| crystal | theory | remark | r_max of the interstitial voids (to the nearest nucleus) [Å] |
|---|---|---|---|
| asymmetric 52.2° grain boundary (5 -11 3)/(-5 -9 7) (Σ31) in CsCl-type RhAl | r²SCAN | may depend on the cell's size | 2.18 |